Nb4V2C3 (10-10) surface (P31m, No. 157), 9.1 Å thin film; GGA-PBEsol; work function: 3.47 eV
Ir2Si (Pnma), (100) surface, 10.5 Å film; GGA-PBEsol; work function: 5.00 eV
Zr2VN2 (C2/m), (110) surface, 8.2 Å film; r²SCAN+rVV10; work function: 3.01 eV
Ti8Si (100) surface (I4/mmm, No. 139), 17.2 Å thin film; HSE; work function: 3.69 eV
LuPtSn (10-10) surface (P-62m, No. 189), 12.8 Å thin film; HSE; work function: 3.51 eV
Sr2PdAg (110) surface (Fm-3m, No. 225), 5.3 Å thin film; mTASK (remark: doubtful); work function: 1.34 eV
Fe2PtPdNi2 (110) surface (P4/mmm, No. 123), 7.4 Å thin film; r²SCAN; work function: 4.72 eV
V4N3 (100) surface (I4/mmm, No. 139), 4.0 Å thin film; GGA-PBEsol; work function: 3.48 eV
TiTaNbRu3 (110) surface (P4mm, No. 99), 6.5 Å thin film; HSE; work function: 4.60 eV
Sc3Se (100) surface (I-4, No. 82), 11.0 Å thin film; HSE; work function: 2.90 eV
Mg2Rh3In (101) surface (P4/mmm, No. 123), 11.9 Å thin film; rev-vdW-DF2; work function: 4.08 eV
ZrIr2Si (Cmcm), (001) surface, 10.3 Å film; vdW-DF; work function: 3.62 eV
Cs2HgF6 (110) surface (Fm-3m, No. 225), 12.8 Å thin film; mBEEF; work function: 7.70 eV
IrNi3B2, (100) slab, ~11 Å slab cut parallel to {111} of the cubic parent structure, with Pd occupying the outermost Ir sites; r²SCAN; work function: 4.58 eV
NiCu4Al2 (010) surface (Cm, No. 8), 7.1 Å thin film; GGA-PBEsol; work function: 4.63 eV
NbMoPd4 (110) surface (Pmmm, No. 47), 9.0 Å thin film; GGA-PBEsol; work function: 4.95 eV
AgAl3 (001) surface (P4/nmm, No. 129), 15.8 Å thin film; HLE17; work function: 5.26 eV
HfRuSb (110) surface (F-43m, No. 216), 8.8 Å thin film; HSE; work function: 3.99 eV
IrCu3Al6 (11-20) surface (P3m1, No. 156), 8.3 Å thin film; GGA-PBEsol; work function: 4.68 eV
Sc2Pt5Zn (100) surface (Pbam, No. 55), 11.1 Å thin film; GGA-PBEsol; work function: 4.06 eV
Au3Sb2, (0001) slab, approximately 8 Å thick, with Cu on the outermost Au sites; v2-sregTM; work function: 3.98 eV
ScPd, (110) slab, approximately 9 Å thick, with Zr on the outermost Sc sites; DFT-LDA; work function: 3.30 eV
BaPt2As2 (I4/mmm), (100) surface, 4.5 Å film; vdW-DF3-opt2; work function: 3.81 eV
Ti2WB2 (100) surface (P4/mbm, No. 127), 9.0 Å thin film; r²SCAN; work function: 3.88 eV
Hf2Ge (101) surface (I4/mcm, No. 140), 8.2 Å thin film; GGA-PBEsol; work function: 3.66 eV
SrZn2 (11-20) surface (P63/mmc, No. 194), 8.7 Å thin film; r²SCAN; work function: 3.22 eV
Pt4In (I4/m), (100) surface, 12.5 Å film; HISS; work function: 5.07 eV
TiTa (110) surface (P4/mmm, No. 123), 8.2 Å thin film; HSE; work function: 3.46 eV
Cr5Al (010) surface (Cmmm, No. 65), 12.1 Å thin film; BLYP (remark: doubtful); work function: 4.06 eV
ordered Hf0.6Zr0.4S1.8Te0.2, Bi at the S position (site 3 of 9) in a sheet, 1-in-18 replacement; optB88-vdW (remark: doubtful); work function: 5.34 eV
ZrVTe4, neutral vacancy on the Zr sublattice in a sheet, 36-atom supercell; HSE; work function: 5.49 eV
NiAs-type TiSe (11-20) surface, 10.1 Å thin film; HSE; work function: 3.72 eV